First-principles data

r2SCAN + SOC gives CoNi2Pt9 (P4/mmm) an orbital moments (spins along c, Co) of 0.055 μB, an orbital moments (spins along c, Ni) of -0.005 μB, an orbital moments (spins along a, Co) of 0.059 μB and an orbital moments (spins along a, Ni) of -0.003 μB.
r2SCAN + SOC gives La2Co3RuAs4 (P-4m2) an orbital moments (spins along b, La) of -0.004 μB.